{"compound": "AuLa5Pd2", "space_group": "I4/mcm, no. 140", "system": "V(Pd)[0], 32-site supercell", "method": "PBEsol", "density of states within about 0.4 eV of the Fermi level [states/eV per atom]": 1.183}
{"compound": "Ca2IrLa", "space_group": "Pnma, no. 62", "system": "(100) surface, 3.8 Å thick layer", "method": "HSE06", "calculated band gap [eV]": 0.0}
{"compound": "palmierite-type strontium orthovanadate", "method": "PBEsol", "formation energy [eV per atom]": -3.0}
{"compound": "CdMgSe3TeZn2", "space_group": "Pm, no. 6", "method": "SOGGA", "remark": "doubtful: it includes the strain energy of another functional's geometry", "formation energy [eV per atom]": -0.6}
{"compound": "Mg3Rh4Ti", "space_group": "R-3m, no. 166", "system": "Rh(Ti)[0], 32-site supercell", "method": "PBEsol", "density of states within about 0.4 eV of the Fermi level [states/eV per atom]": 0.564}
{"compound": "Mg4Sn3", "space_group": "Immm, no. 71", "method": "vdW-DF2", "remark": "doubtful: it includes the strain energy of another functional's geometry", "formation energy [eV per atom]": 0.0}
{"compound": "Al8Co4NiPtRu2", "space_group": "I4/mmm, no. 139", "method": "MVS", "density of states within about 0.4 eV of the Fermi level [states/eV per atom]": 0.413}
{"compound": "Ba3Ga2Ge2", "space_group": "Immm", "method": "HSEsol", "calculated band gap [eV]": 0.0}
{"compound": "Cd4Se3Te", "space_group": "Amm2", "system": "neutral Cd vacancy (next to 4 Se), 32-atom cell, from the pure elements", "method": "r²SCAN", "formation energy [eV]": 3.6}
{"compound": "Pd2TiZn3", "space_group": "P4mm, no. 99", "system": "V(Pd)[0] (next to 4 Pd, 1 Ti and 9 Zn), relative to the pure elements, supercell of 24 atoms", "method": "PBEsol", "formation energy [eV]": 1.8}
{"compound": "Al2Au7Mg", "space_group": "Fmmm, no. 69", "system": "Zn(Au) (11-fold site), substitution level 1/21", "method": "r²SCAN", "substitution energy [eV]": 0.3}
{"compound": "cristobalite-like germanium(IV) selenide", "space_group": "I-42d, no. 122", "observed": "GeSe2 (amorphous): optical gap 2.2 eV (optical absorption)", "method": "DD-RSH-CAM", "calculated widest gap near the Fermi level [eV]": 2.590, "calculated gap between filled and empty levels [eV]": 2.590}